{"formula": "tetragonal Ba2Au4InGe3", "sg": "P-4m2", "xc": "r2SCAN", "computed band gap Eg [eV]": 0.0}
{"formula": "L21 LuCu2In", "xc": "r2SCAN", "computed band gap Eg [eV]": 0.0}